DFT results

- CuMgMn4O8 in P1, triclinic: r2SCAN+U formation energy -1.97 eV/atom
- Ba3Pt3In in C2/m, monoclinic: DFT-r2SCAN formation energy -0.82 eV/atom
- Cs6CdBr8 in Fm-3m: r2SCAN+rVV10 formation energy -1.81 eV/atom
- BaPd5Ga3 in Cmcm, orthorhombic: DFT-r2SCAN formation energy -0.68 eV/atom
- Tl3YSb2S6 in C2/m: r2SCAN+rVV10 formation energy -0.83 eV/atom
- La3ScSe6 in Cmc2_1, orthorhombic: r2SCAN+rVV10 formation energy -2.18 eV/atom
- NaOs2Br8 in P-1: r2SCAN+rVV10 formation energy -0.48 eV/atom
- LaPt2Si in Cmcm: DFT-r2SCAN formation energy -1.23 eV/atom